Compound	Space group	Case	Theory	Remark	Result
HfTi3C2N2	Pmmm	+0.5% biaxial strain in the (001) plane	DFT-PBEsol	-	cell volume per atom 10.3 A^3/atom
Mn2AgAl3	P4/mmm	-3% uniaxial strain along [001]	DFT-PBEsol	-	DOS near EF (about ±0.2 eV) 0.569 states/eV per atom; spin polarization near the Fermi level -36.92 %; highest spin magnetic moment among all atomic sites 1.972 μB; E_MAE (easy axis > 0) 0.088 meV atom⁻¹; MAE density (easy axis if positive) 1.034 MJ/m³; orbital part of the moment on the most strongly magnetic element 0.031 μB
Ru3NiSi4	R3	-	rMS-RPBEl	-	DOS near EF (about ±0.2 eV) 0.635 states/eV per atom
TaCo6Ti5	Cmmm	at 5 GPa	DFT-PBEsol	doubtful	net magnetic moment μ 0.29 μB per atom
ZrTaNi2Au2Al2	P3m1	-	MS-PBEl	-	DOS near EF (about ±0.2 eV) 0.427 states/eV per atom
Zr2AuGa3	R-3m	-1.2% biaxial strain in the (11-20) plane	hybrid DFT (HSE06)	-	calculated energy gap 0.00 eV
Tl2ZnSnSe4	I-42m	-	HSE12	-	calculated direct gap Eg,dir 1.329 eV; hole effective mass (harmonic mean over directions) 0.533 m_0
Ir3Te2	R32	-	DFT-PBEsol	-	lowest optical phonon frequency at Γ (imaginary shown as negative) 84.37 cm^-1
InSbH6	Fm-3m	-	r2SCAN+D3(BJ)	-	calculated energy gap 0.00 eV
La4NiO8	Cmmm	+0.5% uniaxial strain along [001]	HSEsol	-	calculated energy gap 2.01 eV
LaCoZn6	P4/mmm	-	r2SCAN+SOC	not the ground state; doubtful	net magnetic moment μ 0.21 μB per atom
CuGa2PS2	I-4m2	+4.5% uniaxial strain along [001]	TM	doubtful: the cell isn't fully relaxed	hole effective mass (harmonic mean over directions) 0.375 m_0; total energy per atom referenced to zero strain 7.644 meV atom⁻¹; uniaxial tensile stress (negative in compression) 2.937 GPa